Computed values

LaBiTe (space group Pnma), (100) surface, 12.0 Å film by r2SCAN+SOC => theoretical band gap 0.00 eV
HfTiS4 (space group C2/m), sheet, 4 layers by r2SCAN+rVV10 => electron affinity 5.79 eV
Mg3Ga (space group Pmmn), point defect Sn_Ga, 1 in 8 by r2SCAN => substitution energy 0.12 eV
La2GeS5 (space group Pbam), neutral point defect V_Ge, 32-atom cell by r2SCAN => mean outward shift of the defect site's first shell of neighbours -0.188 Å, largest shift of a host atom 0.535 Å
CdZn2STe2 (space group P3m1) by PBEsol => theoretical smallest direct gap 0.645 eV
tetragonal rutile VO2, point defect Fe_V, 1 in 8 by optB88-vdW (remark: doubtful: it includes the strain energy of another functional's geometry) => substitution energy 3.62 eV
LaNi4Si (space group Cmmm), neutral La vacancy, 36-atom cell by optB86b-vdW => density of states within about 0.4 eV of the Fermi level 0.666 states/eV per atom
AgBO2 (space group I-42d), point defect P_O, 1 in 16 by r2SCAN+D3(BJ) => net spin moment of the cell 0.981 μB, largest spin moment on one atom 0.147 μB
Nb2Mn3Si (space group P63/mmc) by r2SCAN => elastic constant C13 78.72 GPa, elastic constant C33 371.9 GPa, elastic constant C44 92.93 GPa, largest spin moment on one atom 1.798 μB, Poisson's ratio (Hill average) 0.223, longitudinal speed of sound in a polycrystal 6.439 km/s
Sn7GeSi6C2 (space group Pm) by r2SCAN => mean distance from Ge to its 4 nearest neighbours 2.496 Å, mean distance from Sn to its 4 nearest neighbours 2.551 Å
Sn4Hg2SeS2Te3 (space group Pm) by PBE0-1/3 => median energy of the optical transitions 3.639 eV
Th3P4-type Hf3N4, point defect Pd_Hf, 1 in 12 by PBEsol => substitution energy 7.82 eV